Task: estimate the DFT (r2SCAN) result for a Ga atom (bonded to 4 O; 3.69 Å from the defect) at an O vacancy holding two H (charge 0; as two H on metals; the missing O was bonded to 2 In and 1 Zn; nearest metals In at 2.1 Å, In at 2.5 Å, Zn at 2.5 Å, Zn at 2.6 Å and Zn at 3.7 Å) in low-density non-crystalline InGaZnO4 (mass density 4.75 g/cm³) (remark: such values missed their lab check; a learned potential made the glass).
Answer: nuclear quadrupole coupling constant C_Q of ⁷¹Ga 10.1 MHz and quadrupolar asymmetry 0.16